Calculated properties

According to r²SCAN+rVV10, a surface Ru atom (bonded to 9 Ru, and to C and Co of the adsorbate; level with the adsorbate-free surface's top heavy atom; one of 2 alike) beside reacted CoCp(CO)2 (split into C6H5CoO (on Ru) and CO (on Ru)) on clean Ru(0001) (coverage 0.99 × 10¹⁴ cm⁻²) (remark: other products may be lower) has a shortest bond length Ru-Ru of 2.59 Å, a longest bond length Ru-Ru of 2.78 Å, a bond length Ru-C (to the adsorbate) of 2.14 Å and a bond length Ru-Co (to the adsorbate) of 2.60 Å.